| Crystal | Space group | Theory | Result |
|---|---|---|---|
| ZrPdSi | P21/m | r²SCAN | volume per atom 16.4 Å^3/atom |
| C7H12O10SZn | Cc | r2SCAN+rVV10 | shortest H–O bond length 0.98 Å; shortest H–C bond length 1.08 Å; shortest C–O bond length 1.27 Å; nearest-neighbour C–C distance 1.38 Å; shortest O–S bond length 1.46 Å; shortest Zn–O bond length 2.05 Å |
| SbO(AsO₄) | C2/c | r2SCAN shifted to the HSE06 gap | refractive index along the a axis at 589 nm 1.81; index of refraction along b at a wavelength of 589 nm 1.82; index of refraction at 589 nm for light polarized perpendicular to the ab-plane 1.85 |
| Sr2AgAl3Ge4 | P-4m2 | r²SCAN | ε2 at 3 eV excluding the intraband (Drude) term 19; ε2 at 5 eV excluding the intraband (Drude) term 5.9 |
| InTa3S6 | P63/mcm | r²SCAN | mean atoms-in-molecules (AIM) basin volume for In 31.7 Å³; mean atoms-in-molecules (AIM) basin volume for Ta 12.9 Å³; mean atoms-in-molecules (AIM) basin volume for S 24.9 Å³ |
| Ce₂UTaN₆ | P2₁/c | r²SCAN | magnitude of the Ce spin magnetic moment with spin-orbit coupling 0.43 Bohr magnetons; net spin moment with SOC 0.96 μB per formula unit |
| Sr₂Pt₃InGa₄ | P4̄m2 | r²SCAN | R at λ = 450 nm 55 %; R at λ = 550 nm 59 %; R at λ = 633 nm 64 %; R at λ = 650 nm 64 % |
| PbV(OH)₂F₃ | P1̄ | r2SCAN+U+rVV10 | 6s-projected electron count per Pb site in the occupied bands 1.9; normalized first moment of the occupied Pb 6s projected density of states about the VBM -6.34 eV; 6p-projected electron count per Pb site in the occupied bands 0.8; normalized first moment of the occupied Pb 6p projected density of states about the VBM -4.79 eV; 3d-projected electron count per V site in the occupied bands 3.0; normalized first moment of the occupied V 3d projected density of states about the VBM -2.19 eV |
| C₁₅H₁₃FO₂ | P1̄ | r2SCAN+rVV10 | 2p-projected electron count per F site in the occupied bands 5.3; normalized first moment of the occupied F 2p projected density of states about the VBM -4.91 eV |
| SrNiF6 | R-3 | r2SCAN+U | formation energy from the elements -2.62 eV atom⁻¹ |
| ZrNbGeC | P3̄m1 | r²SCAN | 4d-projected electron count per Zr site in the occupied bands 3.0; occupied Zr 4d band centre relative to EF -2.87 eV; 4d-projected electron count per Nb site in the occupied bands 4.1; occupied Nb 4d band centre relative to EF -3.18 eV; 4s-projected electron count per Ge site in the occupied bands 1.4; occupied Ge 4s band centre relative to EF -8.72 eV |
| C12H11N3O2 | P-1 | r2SCAN+rVV10 | 45 component of the elastic stiffness tensor in Voigt notation -3.1 GPa; 46 component of the elastic stiffness tensor in Voigt notation -0.9 GPa; 56 component of the elastic stiffness tensor in Voigt notation -2.2 GPa |